Simulation summary

Compound	Space group	Case	Functional	Remark	Result
Ba2Zn7Cd	P-4m2	-	rSCAN	-	density of electronic states g(E) within roughly 0.2 eV on either side of the Fermi level 0.676 states/eV per atom
Sn4CaSe5	R-3m, No. 166	-	HSE06	-	cell length a 4.248 angstrom; unit-cell edge length c 52.29 angstrom; D_calc 5.546 g/cm³; average distance from each atom to its closest neighbor 3.001 angstrom; minimum distance from Ca to its nearest neighbors 2.986 angstrom; distance from calcium to the furthest atom in its first coordination sphere 2.986 angstrom
VBiCl6	R-3, No. 148	-	TASK	-	magnetization M 0.25 μB per atom
Ba2FeTaO6	P4/mmm	P4/mmm order with 67% unlike pairs	PBEsol+DMFT	not the ground state	maximum PM-phase persistent d-shell moment 4.709 Bohr magnetons; largest instantaneous d-electron local moment 4.735 Bohr magnetons
scheelite-type zirconium silicate	-	-	MGGAC	doubtful	electron effective mass m* 3.78 m₀
CuCs2H4	I4/mmm, No. 139	-	HSE06	doubtful	computed band gap E_g 0.26 eV
ordered ScP0.5As0.5	P6_3/mmc, No. 194	-	PBEsol	-	V/N 19.2 Å³ per atom
Ga4Co5Fe	P4/mmm, No. 123	+1.6% biaxial strain parallel to (100), zero out-of-plane strain	r2SCAN	doubtful	magnetization M 0.54 μB per atom
AlAgSiTe4	I-4, No. 82	-	HSE06	-	electron effective mass m* 0.47 m₀
CsAsCl6	R-3m, No. 166	-	HSE06	-	computed band gap E_g 2.45 eV
Al4IrCo2	R-3m, No. 166	-	PBEsol	-	computed band gap E_g 0.00 eV
Nb3Mo3PbGe	R3	-	PET-OMat-S (machine-learned potential)	-	V/N 17.3 Å³ per atom
ordered Ti0.25Zr0.75Co	Pmmm, No. 47	-	SCAN	doubtful: it includes the strain energy of another functional's geometry	E_f -0.24 eV atom⁻¹
Ni6HfAs	P4/mmm, No. 123	-	r²SCAN-L	-	density of electronic states g(E) within roughly 0.2 eV on either side of the Fermi level 0.494 states/eV per atom
InZr2Hf	P4/mmm, No. 123	-	PBEsol	without LO-TO splitting	highest Γ-point phonon frequency 189 cm^-1
Ag4Al3	I4mm	+2.4% biaxial strain in the (001) plane, other dimensions held	PBEsol	doubtful	density of electronic states g(E) within roughly 0.2 eV on either side of the Fermi level 0.380 states/eV per atom
Hf4CN3	C2/c, No. 15	-	r2SCAN	-	density of electronic states g(E) within roughly 0.4 eV on either side of the Fermi level 0.255 states/eV per atom
La3NbO7	Pnma	-	optPBE-vdW	doubtful	electron effective mass m* 1.59 m₀
MnGeSb2O8	Cmmm, No. 65	-	r²SCAN+rVV10	not the ground state	density of electronic states g(E) within roughly 0.4 eV on either side of the Fermi level 0.112 states/eV per atom; spin polarization P close to the Fermi level 81.34 %; max. atomic spin moment m_s 4.175 Bohr magnetons
Al4SrBaO8	P-31m, No. 162	-	WC	-	electron effective mass m* 0.39 m₀
SnScIO6	P312, No. 149	-	MACE-MPA-0 (machine-learned potential)	-	G_H 63.20 GPa; isotropic Young's modulus in the Voigt–Reuss–Hill (VRH) scheme 165.7 GPa; elastic tensor component C11 245.4 GPa; elastic tensor component C12 119.6 GPa; elastic tensor component C13 111.4 GPa; elastic tensor component C33 168.5 GPa
Ga3In5Se7S	P3m1, No. 156	under biaxial strain of +0.8% in the (0001) plane	r²SCAN+D3(BJ)	-	computed lowest direct bandgap 0.743 eV
CuAgIn2S3Te	Cm	-	r2SCAN	doubtful: the gap is so narrow that the bands may be inverted	electron effective mass m* 0.07 m₀
PtPd2Ti3Ge2Si	Amm2, No. 38	ε_[001] = +3%, uniaxial	r2SCAN	-	distance from palladium to the furthest atom in its first coordination sphere 2.528 angstrom; average transverse strain -1.026 %
NiCoFe2	P4/mmm, No. 123	in the unit cell of Fe2NiPt	r²SCAN+SOC	-	magnetization M 2.05 μB per atom
BaCoO2	Cmme	+1.5% biaxial strain in the (010) plane	r2SCAN	-	max. atomic spin moment m_s 2.502 Bohr magnetons
cubic perovskite FeBaO3	-	ε_[001] = +2.4%, uniaxial	TPSS	-	density of electronic states g(E) within roughly 0.2 eV on either side of the Fermi level 0.233 states/eV per atom; spin polarization P close to the Fermi level -13.95 %; max. atomic spin moment m_s 2.958 Bohr magnetons
GaAlAu2SSe3	P1, No. 1	-	PET-MAD-S 1.6 (machine-learned potential)	-	bulk modulus B_0 28 GPa
Ga2Al5P7	R3m	+2% uniaxial strain along [11-20]	SevenNet-l3i5+D3(BJ) (machine-learned potential)	-	V/N 20.3 Å³ per atom
PtTaSi	Cmcm, No. 63	-	PET-OMat-S (machine-learned potential)	-	V/N 15.5 Å³ per atom
ordered Ag2Te0.5Se2.5	I4/m, No. 87	-	r2SCAN	-	cell length a 8.856 angstrom; unit-cell edge length c 5.572 angstrom; D_calc 7.249 g/cm³; average distance from each atom to its closest neighbor 2.743 angstrom
WAg4O5	I4/m, No. 87	-	r2SCAN	-	V/N 13.8 Å³ per atom